{"compound": "La2ZnInSe5", "space_group": "Cmc21", "method": "r2SCAN+rVV10", "volumetric mass density [g/cm3]": 6.27}